bare TiN (100) substrate, Si atom (in C3H10NSi; bonded to N and 3 C) of the adsorbed product of the step SiMe3(NHSiMe3) → SiMe3* + NHSiMe3*, adsorbed at a surface density of 0.86 × 10¹⁴ per cm²
functional: r2SCAN ΔSCF on r2SCAN+rVV10 geometries
remark: not checked against measurements; the program warned about the relaxation's electronic state; the product may have lower forms
initial-state part of the Si 2p3/2 shift (relative to Si bonded to N and 3 C in gaseous SiMe3(NHSiMe3), after adding the adsorbate-free surface's work function): -0.27 eV

bare Cu(111) surface, Si atom (in a molecule with no bond to the surface; bonded to C and 3 Cl) of intact adsorbed Si(nPr)Cl3, adsorbed at a surface density of 1.14 × 10¹⁴ per cm²
functional: r2SCAN ΔSCF on r2SCAN+rVV10 geometries
remark: not checked against measurements; at best metastable, as a reacted form is lower
initial-state part of the Si 2p3/2 shift (relative to Si bonded to C and 3 Cl in gaseous Si(nPr)Cl3, after adding the adsorbate-free surface's work function): 0.72 eV

Si(100)-(2×1) with two Cl atoms per dimer, one at each end, surface Si atom (bonded to 3 Si, and to N of the adsorbate; 1.7 Å below the adsorbate-free surface's top heavy atom) beside reacted Al(NMe2)3 (turned into C6H18AlClN3 (with Cl from the slab, on Si)), adsorbed at a surface density of 0.85 × 10¹⁴ per cm²
functional: r2SCAN ΔSCF on r2SCAN+rVV10 geometries
remark: its lab check passed, but had no case like this; other products may be lower
initial-state term of ΔE_B(Si 2p3/2) relative to the substrate line: 0.70 eV